Simulation summary

With r2SCAN+D3(BJ), we obtain for Y at the Hf position (Y(Hf)) (next to 3 S and 3 Se) in ordered HfSSe0.25Te0.75 [P3m1, No. 156] (1 in every 12 substituted) a density of states within about 0.4 eV of the Fermi level of 0.183 states/eV per atom.
Calculations on Ga substituting for Sn in SnPtSe4 [P-3m1] (1 in 4) with rev-vdW-DF2 yield a substitution energy of -0.1 eV.
Calculations on ordered Hf0.25Zr0.75O2 [I-42m, No. 121] with WC yield a computed widest gap near the Fermi level of 4.031 eV and a computed gap between filled and empty levels of 4.031 eV.
Calculations on a neutral Ti-on-Rh antisite in YTi2Rh2 [I4/mmm] (25-atom cell) with optB88-vdW yield a density of states within about 0.4 eV of the Fermi level of 0.965 states/eV per atom.
Calculations on a neutral Cu monovacancy (V(Cu)) (4-fold site) in Ba2MgCu3As4 [P-4m2, No. 115] (30-atom simulation cell, with respect to the elemental phases) with SevenNet-l3i5 (machine-learned potential) yield a formation energy of 0.3 eV.
With vdW-DF2, we obtain for ordered BeMg0.5Zn0.5Ge2N4 [Pm, No. 6] (remark: doubtful: it includes the strain energy of another functional's geometry) an energy of mixing from BeZnGe2N4 and BeMgGe2N4 in the Ama2 structure of -0.315 meV/atom.
Calculations on a 2D sheet of ordered BiSbS0.5Te2.5 [Cm, No. 8] (2-layer slab) with r2SCAN+D3(BJ) yield a mean electron effective mass of 0.11 electron masses.
Calculations on a neutral N interstitial in Ti7TaC4 [R3m] (24-atom cell, from the pure elements) with DFT-PBEsol yield a formation energy of -4.3 eV.